Calculations on substitutional tin on the tantalum site (Sn_Ta) (site 2 of 2) in 4Hb-tantalum disulphide (substituted fraction x = 1/12) with HSE06+D3(BJ) yield a substitution energy of 4.52 eV. With TM, we obtain for substitutional gold on the iridium site (Au_Ir) (next to 6 Ir, 2 Ru and 5 Si) in RuIr3Si2 in Pmc21, #26 (substituted fraction x = 1/12) (remark: doubtful: it includes the strain energy of another functional's geometry) a substitution energy of 1.32 eV. Calculations on substitutional silver on the iridium site (Ag_Ir) (site 3 of 3) in W2Ru3Ir3 in Pm, #6 (substituted fraction x = 1/12) with HSE yield a substitution energy of 2.75 eV. With SevenNet-0 (machine-learned potential), we obtain for substitutional chlorine on the tellurium site (Cl_Te) in ordered ScTe0.5Se0.5 in P63/mmc, #194 (substituted fraction x = 1/8) a substitution energy of 0.33 eV. With GGA-PBEsol, we obtain for Cd substituting for In (10-fold site) in BaIr2In9 in P6/mmm (1 in 18) a substitution energy of 0.01 eV. With GGA-PBEsol, we obtain for Cu substituting for Si in FeSi in Pm-3m (1 in 16) a substitution energy of 1.22 eV. Calculations on Cd substituting for Ga in CaMg5Ga2 in Immm (1 in 6) with LDA (remark: doubtful: it includes the strain energy of another functional's geometry) yield a substitution energy of 0.24 eV. With SevenNet-l3i5 (machine-learned potential), we obtain for substitutional platinum on the silver site (Pt_Ag) (next to 3 Te) in Rb2Ag2SeTe in P-6m2, #187 (substituted fraction x = 1/8) a substitution energy of 0.63 eV.